We ran r2SCAN on r2SCAN+rVV10 geometries on a Wulff-shaped particle of cubic P-43m ZrO2 (bare, from bulk and surface energies alone) (remark: the same calculation in r2SCAN+rVV10 missed its lab check; rests on films that keep their phase only while their symmetry is held; rough under about 2 nm) and found that its equivalent sphere diameter below which it is more stable than the monoclinic (P21/c) phase (at that phase's density) is 1.0 nm.